DFT results

- orthorhombic AgTiRuO6 [Cmmm]: r2SCAN crystallographic density Dx 5.81 g/cc, energy relative to competing phases 89 meV atom⁻¹, cohesive energy 4.90 eV atom⁻¹, electronic DOS g(EF) 0.30 per eV per atom
- tetragonal SnMoO4 [I4_1md]: SCAN ΔHf -1.9 eV atom⁻¹
- monoclinic Y3BiO3 [C2/m]: PBEsol compression modulus 103 GPa
- Pr4Ru3Rh12Hg9B8 [P-62m]: r2SCAN ΔHf -0.5 eV atom⁻¹
- hexagonal Y2Ni12P7 [P-6]: r2SCAN+rVV10 ΔHf -0.8 eV atom⁻¹
- InAsO4 [P2/c]: r2SCAN+rVV10 computed electronic band gap 2.0 eV
- rhombohedral Sc8C4N [R-3m]: r2SCAN compression modulus 111 GPa
- tetragonal Zr3Ti3Pd16Al7 [P4/mmm]: r2SCAN ΔHf -0.8 eV atom⁻¹
- orthorhombic CdZn4Be3Se8 [Cmm2]: HSE06 computed electronic band gap 2.9 eV
- tetragonal Li3Rh4AgCd4Sn4 [P-42m], (101) facet: r2SCAN (remark: on the LiRh3Cd2Sn2 side of (101), next to Rh) r2SCAN dissociative adsorption energy of H2 (adjacent fragments) -0.47 eV
- orthorhombic MnAuB [Cmcm]: r2SCAN elastic shear modulus 72 GPa, elastic modulus (E) 186 GPa
- trigonal NaCa4Ag2Te6 [P-3m1]: r2SCAN crystallographic density Dx 4.82 g/cc, energy relative to competing phases 74 meV atom⁻¹, cohesive energy 3.49 eV atom⁻¹, electronic DOS g(EF) 0.42 per eV per atom
- monoclinic Ce3BiGe4O16 [C2]: r2SCAN (remark: the magnetic order is undecided) magnetization M 0.0 μB/atom
- trigonal ScZr2O2 [P-3m1]: r2SCAN maximum local magnetic moment 0.03 Bohr magnetons, magnetization 0.03 T, abs((N_↑ − N_↓)/(N_↑ + N_↓)) at EF 3 %
- Ba2Sc2(B2O5)(BO3)2 [P-1], start: r²SCAN: G0W0 from r2SCAN minimum direct G0W0 band gap (r2SCAN starting point) 7.69 eV, Eg,dir − Eg (G0W0 on r2SCAN) 0.07 eV
- trigonal Li2Sr2Sn2Te5 [P-3m1]: evGW0 computed electronic band gap 1.5 eV